Calculated properties

The germanium-hydrogen pair (Ge_Si–Hᵢ) in β-silicon nitride (space group P6₃/m) (net spin moment: 0 μB for charge +1, 1 μB for charge 0) was studied in DD-r²SCAN (remark: it has rearranged away from the named sites; one charge is never the lowest (negative U); one vibration describes it poorly; such values missed their lab check), where its S_HR in charge state +1, from the geometry of charge state 0 equals 69, its effective phonon energy ħΩ in charge state +1, along the +1/0 configuration coordinate equals 46 meV, its effective phonon energy ħΩ in charge state 0, along the +1/0 configuration coordinate equals 42 meV and its 0 K emission peak width (FWHM) for capture of a VBM hole by the 0 charge state equals 0.43 eV.
Within HISS, an arsenic atom occupying an oxygen lattice site (As_O) in wurtzite zinc oxide (space group P6₃mc) (net spin moment: 0 μB for charge +3, 1 μB for charge +2) (remark: it has rearranged away from the named sites; the same atoms are lower as another defect; a lower electronic state was found; one charge is never the lowest (negative U); one vibration describes it poorly; from an extrapolated curve; such values missed their lab check) is found to have a S_HR in charge state +2, from the geometry of charge state +3 of 87.